[r2SCAN] Cu₁₄GeZn [Amm2, #38], neutral V_Cu (site 4 of 7), 48 atoms per supercell, pure elements as reference: E_form = 1.01 eV
[optPBE-vdW] CuGeMnNiO₆ [R3, #146] (remark: not the ground state; doubtful: it includes the strain energy of another functional's geometry): alloy formation enthalpy from the R3 parent compounds CuNi₂GeO₆ and CuMn₂GeO₆ = -28.11 meV/atom
[HSE06] Ba4AsBr5 [Immm], (100) surface, 9.7 Å film: calculated energy band gap = 1.69 eV
[r2SCAN] LiNa₃O₅W [P1̄, #2], neutral Na_Li, 40 atoms per supercell, pure elements as reference: E_form = 0.77 eV
[r2SCAN+D3(BJ)] Pd₅Ti₃ [P4/mmm, #123], Mg_Pd (next to 5 Pd and 5 Ti), 1 out of 20: N(E) within ~0.4 eV of E_F = 0.688 states/eV per atom
[r2SCAN] Ba3MnNb2O9 [P-3m1], neutral O vacancy (next to 2 Nb), 30-atom cell: mean radial shift ⟨Δr⟩ of the defect's first neighbours (negative if inward) = 0.097 Å, max. displacement of host atoms = 0.098 Å
[LDA] Zr2TiSn2Se10 [P3m1]: calculated energy of the lowest unoccupied state relative to the highest occupied state = 0.029 eV
[optB88-vdW] Sr2Cu4AlGe3 [P-4m2], neutral Ge vacancy (4-fold site), 30-atom cell, from the pure elements (remark: doubtful: it includes the strain energy of another functional's geometry): E_form = 1.71 eV
[HSE06] Ba₂CdP₂ [Cmc2₁, #36], (100) surface, 4.4 Å thick: electron affinity (EA) = 1.24 eV
[HSE06] Pb₇S₄Se₃ [P1, #1], neutral Se_Pb (site 3 of 7), 28 atoms/cell (remark: doubtful): total magnetic moment per cell = 0.000 μ_B
[r2SCAN] K₂PRb [Fm3̄m, #225], (110) surface, 11.2 Å thick: calculated E_g (direct) = 0.610 eV
[r2SCAN+D3(BJ)] chalcopyrite CuInS2 [I-42d, #122], boron replacing copper, sublattice concentration 1/8 (remark: doubtful): substitution energy E_sub = 2.91 eV
[r2SCAN+D3(BJ)-ATM] MgIn2Po4 [I-42m], (101) surface, 5.7 Å film: electron affinity (EA) = 4.28 eV
[r2SCAN] MgLa2RhO6 [P21/c], (010) surface, 8.4 Å film: average nearest-neighbor distance = 2.048 Å, distance between the top and bottom atomic planes of the slab = 7.567 Å, shortest interatomic contact = 1.914 Å
[PET-OMat-S (machine-learned potential)] C₂Mo₃N₃Ta₂ [P3m1, #156], Nb_Mo (site 1 of 3), 1 out of 12: substitution energy E_sub = -0.80 eV
[HISS] Mo2C [P-31m]: calculated energy band gap = 0.00 eV [experimental value: Mo2C (phase not stated): band gap = 0 eV (a metal, no gap)]
[HSE06] Sr5Tl3 [Fmmm], neutral Tl vacancy (site 1 of 3), 32-atom cell: N(E) within ~0.4 eV of E_F = 0.887 states/eV per atom
[HSE06] MgC2 [P42/mnm], (100) surface, 15.7 Å film: average nearest-neighbor distance = 1.553 Å, distance between the top and bottom atomic planes of the slab = 14.61 Å, shortest interatomic contact = 1.242 Å
[HSE06] PtGe2 [Pnnm], (110) surface, 16.9 Å film (remark: doubtful: it includes the strain energy of another functional's geometry): γ_surf = 0.94 J/m²
[r2SCAN] kesterite Ag₂S₄SnZn: a = 5.815 Å, length of lattice vector c = 10.86 Å [experimental value: a = 5.776 Å (tetragonal)]
[r2SCAN] Cd₃MgN₈Ti₄ [P1, #1]: volume = 13.6 Å³ per atom
[PET-MAD-S 1.6 (machine-learned potential)] MgSe₃TeZn₃ [R3m, #160]: c44 = 20.28 GPa, ν_H = 0.300, polycrystalline P-wave velocity = 4.188 km s⁻¹, shear sound speed (polycrystalline) = 2.237 km s⁻¹, Θ_D (elastic) = 254.1 K
[r2SCAN] As₃Ga₃InP [R3m, #160]: volume = 23.5 Å³ per atom
[r2SCAN] CsAgCdTe2 [I-4m2], Bi substituting for Te, 10% Bi: a = 4.622 Å, length of lattice vector c = 16.16 Å, average bond length at the dopant site (4 nearest neighbors) = 2.946 Å, ΔV_atom/V_atom = 0.391 %